Computed values

Formula & Symmetry & System & Functional & Remark & Result \\
\hline
SiGe & P3m1 & substitutional In impurity at the Si site (InSi), sublattice concentration 1/18 & PBE & - & theoretical occupied-unoccupied gap 0.000 eV \\
In$_{8}$P$_{3}$As$_{2}$Sb$_{3}$ & Pm & - & r2SCAN & - & theoretical occupied-unoccupied gap 0.000 eV \\
C & Fmmm & N substituting for C, 1 in 64 & r2SCAN+rVV10 & - & theoretical occupied-unoccupied gap 0.000 eV \\
Sn$_{4}$S$_{5}$Se$_{3}$ & Cm & neutral vacant Se site (VSe) (site 2 of 2), 24-site supercell & PBE+D3(BJ) & - & theoretical occupied-unoccupied gap 0.000 eV \\
Mo$_{2}$SSe$_{3}$ & P3m1 & substitutional In impurity at the Mo site (InMo) (next to 6 Se), -0.75% equibiaxial strain parallel to (0001), In doping level 12.5% & HSE06 & doubtful: the step to a band edge, which was taken from another method's bands, may not hold here & theoretical occupied-unoccupied gap 0.000 eV \\
BiSbSeTe$_{2}$ & C2/m & - & PBEsol+D3(BJ) & - & theoretical occupied-unoccupied gap 0.086 eV \\
ScInN2 & R-3m & C substituting for N (next to 6 In), 25% C & PBE & - & theoretical occupied-unoccupied gap 0.000 eV \\
skutterudite IrSb$_{3}$ & - & neutral vacant Ir site (VIr), 32-site supercell & r2SCAN & - & theoretical occupied-unoccupied gap 0.000 eV \\
CuP$_{2}$ & P2$_{1}$/c & neutral vacant P site (VP) (5-fold site), 24-site supercell & PBEsol+D4 & - & theoretical occupied-unoccupied gap 0.000 eV \\
LuSi$_{2}$NbO$_{8}$ & I$\bar{4}$m2 & substitutional Ga impurity at the Si site (GaSi) (site 1 of 2), sublattice concentration 1/6 & PBEsol & - & theoretical occupied-unoccupied gap 0.000 eV \\
KZnBi & P4/nmm & neutral Zn-on-Bi antisite (ZnBi), 24-site supercell & PBEsol & - & theoretical occupied-unoccupied gap 0.000 eV \\
laitakarite (Bi4Se3) & R-3m & Br substituting for Se (6-fold site), under +0.8% of biaxial strain in the (0001) plane, 1 in 12 & PBE+D4 & - & theoretical occupied-unoccupied gap 0.000 eV \\
beta-MoSi$_{2}$ & - & - & PBE & - & theoretical occupied-unoccupied gap 0.059 eV \\
LaBiFe$_{2}$O$_{6}$ & R3 & substitutional Pb impurity at the Fe site (PbFe) (site 2 of 2), sublattice concentration 1/6 & PBE & - & theoretical occupied-unoccupied gap 0.353 eV \\
Sn2GeSi & P-4m2 & Co substituting for Si, 1 in 8 & PBEsol & - & theoretical occupied-unoccupied gap 0.000 eV \\
Ge$_{3}$Si$_{3}$N$_{8}$ & R3 & neutral vacant N site (VN) (next to 1 Ge and 2 Si), 28-site supercell & PBE0@PBE & - & theoretical occupied-unoccupied gap 1.729 eV; net magnetic moment of the simulation cell (spin only) 1 Bohr magnetons; maximum local spin moment 0.195 Bohr magnetons \\
CrTaO4 & Cmmm & Hf substituting for Ta, under -3% of biaxial strain in the (001) plane ({001} on the underlying tetragonal axes), 1 in 4 & PBE & - & theoretical occupied-unoccupied gap 0.000 eV \\
MgCdZnS$_{3}$ & P3m1 & neutral Mg-on-Zn antisite (MgZn), 24-site supercell & LDA & - & theoretical occupied-unoccupied gap 1.634 eV \\
GeS2 & Ibam & In substituting for Ge, under -2.4% of biaxial strain in the (001) plane, 1 in 12 & PBE0 & - & theoretical occupied-unoccupied gap 0.000 eV \\
GaAlP$_{2}$ & Pm & neutral Al-on-P antisite (AlP) (site 4 of 6), 24-site supercell & PBEsol & - & theoretical occupied-unoccupied gap 0.000 eV \\
AlGa$_{5}$As$_{6}$ & Cm & neutral Al-on-As antisite (AlAs) (site 2 of 4), 36-site supercell & PBE & - & theoretical occupied-unoccupied gap 0.000 eV \\
In$_{3}$GaSe$_{3}$S & P3m1 & neutral Ga-on-S antisite (GaS), 32-site supercell & PBE+D3(BJ) & doubtful: the moment doesn't fit the electron count, so bands are partly filled on this k-mesh & theoretical occupied-unoccupied gap 0.000 eV \\
ZnGeN2 & R3m & - & PBEsol & - & theoretical occupied-unoccupied gap 0.000 eV \\
Ge & P$\bar{3}$m1 & In substitutional (InGe), doped at 1 in 36, biaxially strained by -2% in the (0001) plane & PBE & - & theoretical occupied-unoccupied gap 0.000 eV \\
cubic spinel CdIn$_{2}$O$_{4}$ & - & substitutional Au impurity at the Cd site (AuCd), sublattice concentration 1/4 & PBE & - & theoretical occupied-unoccupied gap 0.000 eV \\
InGa4AlP6 & R3 & Pb substituting for Ga (site 1 of 2), 1 in 8 & PBE0 & - & theoretical occupied-unoccupied gap 0.672 eV; maximum local spin moment 0.130 Bohr magnetons \\
Si$_{2}$GeSn & Pmm2 & - & LDA & - & theoretical occupied-unoccupied gap 0.037 eV \\
FeSi-type RuGe & - & - & PBE & - & theoretical occupied-unoccupied gap 0.147 eV \\
Al2BAs3 & P3m1 & Si substituting for As (next to 1 B), 1 in 12 & PBEsol & - & theoretical occupied-unoccupied gap 0.000 eV \\
HfZrS3Se & P3m1 & neutral S vacancy (site 1 of 3), 24-atom cell & PBE+D3(BJ) & doubtful: the moment doesn't fit the electron count, so bands are partly filled on this k-mesh & theoretical occupied-unoccupied gap 0.000 eV \\
In2Al3Sb2As3 & Cm & - & PBEsol & - & theoretical occupied-unoccupied gap 0.000 eV \\
MgHg$_{3}$Zn$_{2}$O$_{6}$ & P3m1 & - & HSE06 & - & theoretical occupied-unoccupied gap 0.029 eV \\